Computed values

When CsRbHgGeSe4 [I-4] is calculated with HSE06 (remark: doubtful: it includes the strain energy of another functional's geometry), the excess enthalpy over a mechanical mixture of I-4 Rb2HgGeSe4 and I-4 Cs2HgGeSe4 is 11.46 meV atom⁻¹.